DFT results

formula & system & theory & remark & result \\
\hline
clean (111) facet of Cu & reaction iPrOH → C3H7O* + H* (by C-H scission; iPrOH = isopropanol), 0.88 nm² cell, gas at 10 Pa & transition-state theory on rev-vdW-DF2//r²SCAN+rVV10 & this method missed its lab check on sticking probabilities; a structure isn't fully relaxed; assumes that the H is carried off; with estimated vibrations & log10 of the net rate per site in s⁻¹ at 150 °C, ignoring competing reactions -7.8; log10 of the net rate per site in s⁻¹ at 250 °C, ignoring competing reactions -6.1; log10 of the net rate per site in s⁻¹ at 350 °C, ignoring competing reactions -5.0; log10 of the net rate per site in s⁻¹ at 450 °C, ignoring competing reactions -4.2 \\
gallium nitride & v$_{Ga}$–v$_{N}$ center, charge +2, spin 1, about Cs symmetry, nucleus: Ga with 4 N at 1.93 to 1.94 Å, 1.93 Å from the atom with the most spin, mean of 2 alike & DD-PBE0 on HSE06 geometries & the sign means little, as η is near 1 & ⁶⁹Ga nuclear quadrupole coupling eQV_zz/h -6.00 MHz \\
single W atom on freestanding monolayer 1H-WS$_{2}$ with an O_S substitutional defect in the upper face & - & HSE06+rVV10 on r²SCAN+rVV10 geometries & not checked against measurements; a trap on the path costs more to leave; from below, a trap on the path costs more to leave; assumes that the spin changes freely & E$_{b}$(top→bottom) through the sheet, referenced to the landing site 2.10 eV; crossing barrier from the lower face to the upper face, with the landed adatom as initial state 1.46 eV \\
SiO$_{2}$(101) (α-cristobalite, 4.9 single silanols/nm²) & reaction O-SiH2(NEt2)* + NH2 → O-SiH2(NEtCHMe)* + NH3 (hydrogen abstraction by a radical; following O-H* + SiH2(NEt2)2 → O-SiH2(NEt2)* + HNEt2; the grafted Si is bonded to one O of the surface), 1.63 nm² cell & transition-state theory on HSE06-D3(BJ)//r²SCAN+rVV10 & not checked against measurements; depends by tenths of an eV on whether the radical is hydrogen-bonded; depends on whether the radical takes a hydrogen bond & log10 of the pseudo-first-order rate constant (s⁻¹) for reaction of a free site with the gas at 1 Torr and 100 °C 3.7; log10 of the pseudo-first-order rate constant (s⁻¹) for reaction of a free site with the gas at 1 Torr and 200 °C 3.7; log10 of the pseudo-first-order rate constant (s⁻¹) for reaction of a free site with the gas at 1 Torr and 300 °C 3.7; log10 of the pseudo-first-order rate constant (s⁻¹) for reaction of a free site with the gas at 1 Torr and 400 °C 3.8 \\